{"compound": "CaSr3S4", "space_group": "P4/mmm", "method": "LDA", "compression modulus [GPa]": 60}
{"compound": "L12 Ni3Pd", "space_group": "Pm-3m", "method": "PBEsol", "compression modulus [GPa]": 217}
{"compound": "W2Ti2Ge3Si5", "space_group": "P4mm", "method": "PBEsol", "compression modulus [GPa]": 174}
{"compound": "Zn2RuGa3", "space_group": "R-3m", "method": "PBEsol", "compression modulus [GPa]": 109}
{"compound": "Ag2MnSiS3Se", "space_group": "Cm", "method": "PBEsol", "compression modulus [GPa]": 65}
{"compound": "Ir3In", "space_group": "Pm-3m", "method": "HSE06", "compression modulus [GPa]": 279}
{"compound": "Sb3AlSe2S2Te2", "space_group": "Cm", "method": "PET-OMat-S+D3(BJ) (machine-learned potential)", "compression modulus [GPa]": 28}
{"compound": "TiPtNi2", "space_group": "P4/mmm", "method": "SOGGA", "compression modulus [GPa]": 239}
{"compound": "InGaAlP3", "space_group": "Imm2", "method": "GFN1-xTB (tight binding)", "compression modulus [GPa]": 72}
{"compound": "Ca2PdGe", "space_group": "Amm2", "method": "PBEsol", "compression modulus [GPa]": 46}
{"compound": "MgScS2", "space_group": "R-3m", "method": "PBEsol", "compression modulus [GPa]": 91}
{"compound": "TaPtAl", "space_group": "I4mm", "method": "PBEsol", "compression modulus [GPa]": 211}
{"compound": "Ti2Ag3", "space_group": "C2/m", "method": "SevenNet-l3i5 (machine-learned potential)", "compression modulus [GPa]": 115}
{"compound": "MgScHf", "space_group": "P4/nmm", "method": "MACE-MPA-0 (machine-learned potential)", "compression modulus [GPa]": 53}
{"compound": "BaTa2F6", "space_group": "P-31m", "method": "SevenNet-l3i5 (machine-learned potential)", "compression modulus [GPa]": 93}
{"compound": "Hf2V3NbN6", "space_group": "P-6m2", "method": "PBEsol", "compression modulus [GPa]": 310}
{"compound": "MgSnTeO6", "space_group": "P312", "method": "MACE-MPA-0 (machine-learned potential)", "compression modulus [GPa]": 113}
{"compound": "ZnTlAlSeS2Te", "space_group": "P1", "method": "PBEsol", "compression modulus [GPa]": 38}
{"compound": "chalcopyrite CuGaTe2", "space_group": "I-42d", "method": "PBEsol", "compression modulus [GPa]": 56, "experiment": "bulk modulus = 44 GPa (chalcopyrite)"}
{"compound": "InGaAl3As5", "space_group": "R3m", "method": "PBEsol", "compression modulus [GPa]": 68}
{"compound": "Ti2MoAl5", "space_group": "Pmmm", "method": "PBEsol", "compression modulus [GPa]": 130}
{"compound": "Li2CaI4", "space_group": "Cmmm", "method": "PET-OMAD-S+D3(BJ) (machine-learned potential)", "compression modulus [GPa]": 22}
{"compound": "CoIr3Ni", "space_group": "Cm", "method": "PET-OMat-S (machine-learned potential)", "compression modulus [GPa]": 245}
{"compound": "Au3SnBiSb", "space_group": "Cmcm", "method": "PBEsol", "compression modulus [GPa]": 87}
{"compound": "Ca10CuAg", "space_group": "I4/mmm", "method": "PBEsol", "compression modulus [GPa]": 22}
{"compound": "WV3N4", "space_group": "Cmm2", "method": "PET-OMat-S (machine-learned potential)", "compression modulus [GPa]": 353}
{"compound": "CaPd2Pt2Ag", "space_group": "Imm2", "method": "SevenNet-0 (machine-learned potential)", "compression modulus [GPa]": 131}
{"compound": "CoPdGe2Si2", "space_group": "R-3m", "method": "PET-OMat-S (machine-learned potential)", "compression modulus [GPa]": 118}
{"compound": "SrFe2Sb2", "space_group": "P-3m1", "method": "PET-OMat-S (machine-learned potential)", "compression modulus [GPa]": 47}
{"compound": "Ge2P2Te5", "space_group": "P-3m1", "method": "LDA", "compression modulus [GPa]": 48}
{"compound": "Hf2WIn", "space_group": "P4/mmm", "method": "HSE06", "compression modulus [GPa]": 138}
{"compound": "TaNbNi2", "space_group": "P4/mmm", "method": "PBEsol", "compression modulus [GPa]": 218}